Formula & Symmetry & Case & Theory & Remark & Result \\
\hline
ordered ZrPtS0.5Se3.5 & P3m1 & - & r²SCAN & - & density of states N(E) averaged over approximately EF ± 0.4 eV 0.142 states/eV per atom \\
Ga5NAs4 & Imm2 & neutral As antisite on the Ga site (next to 4 As), 30-atom cell & r²SCAN & - & density of states N(E) averaged over approximately EF ± 0.4 eV 0.123 states/eV per atom \\
Ti4Co16CuNi3 & P-43m & - & r²SCAN & doubtful & density of states N(E) averaged over approximately EF ± 0.4 eV 0.976 states/eV per atom; spin polarization ratio near the Fermi energy -59.09 %; highest spin moment of any atom 1.777 μB; enthalpy of mixing ΔH_mix from the F-43m end members TiCo4Cu and TiCo4Ni -1.604 meV/atom \\
Ti5NbCN5 & P3m1 & neutral Ti vacancy (site 5 of 5), 48-atom cell & GGA-PBEsol & - & density of states N(E) averaged over approximately EF ± 0.4 eV 0.346 states/eV per atom \\
keithconnite (Pd20Te7) & - & substitutional I on the Te site (12-fold site), 1 in 14 & GGA-PBEsol & - & density of states N(E) averaged over approximately EF ± 0.4 eV 0.451 states/eV per atom \\
LaFeCoB2 & I-4m2 & neutral La vacancy, 25-atom cell & vdW-DF3-opt2 & - & density of states N(E) averaged over approximately EF ± 0.4 eV 0.646 states/eV per atom \\
CeIrIn5 & P4/mmm & - & r²SCAN & - & density of states N(E) averaged over approximately EF ± 0.4 eV 0.536 states/eV per atom; spin polarization ratio near the Fermi energy 30.93 %; highest spin moment of any atom 0.890 μB \\
La2PtAl & R3m & substitutional Ga on the Al site, 1 in 8 & rev-vdW-DF2 & - & density of states N(E) averaged over approximately EF ± 0.4 eV 0.752 states/eV per atom \\